First-principles data

Task: estimate the TASK result for LiRhS2 [P-3m1].
Answer: electron band mass 0.63 m0

Task: estimate the PBEsol result for Sc2O2ClI [P4mm].
Answer: electron band mass 2.65 m0

Q: What does TASK give for SrInAlSe4 [P4/nbm]?
A: The electron band mass is 0.28 m0.

Q: What does r2SCAN give for Sn2Bi2S5 [Cm] (remark: doubtful: the gap is so narrow that the bands may be inverted)?
A: The electron band mass is 0.24 m0.

Q: What does r2SCAN+rVV10 give for CdGaAsSe [R3m]?
A: The electron band mass is 0.05 m0.

Task: estimate the HSE06+D3(BJ) result for ScSb3Se4TeS [Pm].
Answer: electron band mass 0.55 m0

Q: What does GLLB-SC give for zinc silicon nitride [R-3m]?
A: The electron band mass is 0.45 m0.

Q: What does mBEEF give for cesium azide [R-3m]?
A: The electron band mass is 0.81 m0.

Q: What does TM give for RbFeO6Cl [P312] (remark: doubtful)?
A: The electron band mass is 6.53 m0.

Q: What does LDA give for LiRhSe2 [R-3m] (remark: doubtful)?
A: The electron band mass is 0.31 m0.

Q: What does LDA give for magnesium chromate [I4_1/amd] (remark: doubtful)?
A: The electron band mass is 1.44 m0.

Q: What does PBEsol give for KAg2AlF6 [Fm-3m]?
A: The electron band mass is 0.49 m0.

Q: What does mBJ give for InAsO4 [Cmmm]?
A: The electron band mass is 0.28 m0.

Q: What does SCAN give for HfRuI6 [P-31m]?
A: The electron band mass is 1.21 m0.

Q: What does HSE06 give for HfSn5Se12 [C2] (remark: doubtful: it relaxed to a cell whose proportions differ from the given one's by over 8%)?
A: The electron band mass is 0.40 m0.

Q: What does AM05 give for CsAlSe3 [Cc]?
A: The electron band mass is 1.28 m0.

Q: What does r2SCAN give for ZnAlBTe4 [I-4]?
A: The electron band mass is 0.83 m0.

Q: What does r2SCAN give for Mg2CdZnS4 [P-4m2]?
A: The electron band mass is 0.24 m0.

Task: estimate the r2SCAN+D3(BJ) result for Na2LiTlI4 [Cmmm].
Answer: electron band mass 0.40 m0

Task: estimate the AK13 result for AgBS2 [P2_1].
Answer: electron band mass 3.63 m0

Q: What does AM05 give for BaIn2S2Se2 [Cccm]?
A: The electron band mass is 0.26 m0.

Q: What does r2SCAN+rVV10 give for Ba2HFCl2 [P-4m2]?
A: The electron band mass is 0.57 m0.

Q: What does r2SCAN+D3(BJ)-ATM give for Zn2SnSiO6 [R3]?
A: The electron band mass is 0.28 m0.

Q: What does AM05 give for CaIn2Te4 [Cccm]?
A: The electron band mass is 0.30 m0.

Q: What does LDA give for BeCdSe2 [Pmc2_1]?
A: The electron band mass is 0.14 m0.

Task: estimate the r2SCAN result for Sr3ZnO4 [Cmmm].
Answer: electron band mass 0.33 m0

Q: What does PBEsol give for LaInF6 [R-3]?
A: The electron band mass is 0.85 m0.

Task: estimate the r2SCAN result for ScGaCO [R-3m].
Answer: electron band mass 0.69 m0

Q: What does LMBJ give for strontium nickelate [P6_3mc]?
A: The electron band mass is 2.64 m0.

Q: What does SCAN give for ZnHgSe2 [Cm] (remark: doubtful: the gap is so narrow that the bands may be inverted)?
A: The electron band mass is 0.03 m0.

Q: What does PBEsol give for Cd2Pb2SSe3 [P3m1]?
A: The electron band mass is 0.26 m0.

Task: estimate the PBEsol result for CaYAsS [R3m].
Answer: electron band mass 0.27 m0